PBE+rVV10L predicts that Ti2NbVO8 (space group Immm) has a magnetic moment per atom of 0.17 μB/atom.